ordered Nb2CSi0.5Ge0.5 (P-6m2, no. 187); vdW-DF; electronic density of states near the Fermi level (within about 0.4 eV): 0.397 states/eV per atom
theta-Al2O3 (C2/m, no. 12), Mo_Al (6-fold site), 1 in every 12 substituted; r²SCAN+rVV10; M_tot per cell: 3 μB
Be3CdZn2Te6 (P3m1), Br substituting for Te (site 2 of 6), 1 in 24; r2SCAN (remark: doubtful: the moment doesn't fit the electron count, so bands are partly filled on this k-mesh); M_tot per cell: 0.557 μB; max. atomic spin moment ms: 0.042 μB
molybdenum ruthenium telluride Mo2RuTe4 (P1, no. 1), V_Te (q = 0) (site 3 of 8), 28 atoms per supercell, pure elements as reference; PET-OMAD-S (machine-learned potential); defect formation energy: 1.88 eV